First-principles data

crystal, symmetry, case, theory, surface energy [J m-2]
Ni5Al6(11-21), "P-3m1, trigonal", no spin, r²SCAN, 2.0